carbon-doped cubic BN (space group F-43m), 3.12% N-site substitution, 2.7×10²¹ cm⁻³ (neutral dopants in a periodic supercell, lattice constants fixed at the undoped r2SCAN values, -43m site symmetry, without SOC) was studied in LAK on r2SCAN geometries (remark: not checked against measurements; another form is close in energy, and other methods may prefer it), where its number of free holes per dopant equals 1.
Within r2SCAN+rVV10, the ligand transfer F* + B(CH3)3 → CH3* + BF(CH3)2, which hands CH3 to a top Al atom (originally bonded to 2 O and 2 F) on fluorinated α-Al2O3(0001), with 10.2 F per nm² (1.37 nm² cell) (remark: the starting site has a lower form) is found to have a length of the new C-Al bond in the product of 1.91 Å.